Crystal; Case; Method; Remark; Length of the new Si-O bond in the product [Å]; Length of the new O-H bond in the product (shorter of two) [Å]; Length of the new O-H bond in the product (longer of two) [Å]
amorphous SiO₂ surface bearing 4.1 OH per square nanometer; etch step (*O)3Si(OH) + H2O(g) → (*O)2Si(OH)2 + *OH (H2O breaking the Si-O back bond, with a neighbouring group of the surface as the proton's relay), scission of the 1.65 Å bond at the Si with starting Si-O bonds of 1.59, 1.62, 1.64 and 1.65 Å, in-plane cell area 1.45 nm²; r2SCAN+rVV10; "one patch of a glass that a learned potential made; one site of one small amorphous model; the surface is metastable, as it has a lower form"; 1.63; 0.97; 0.98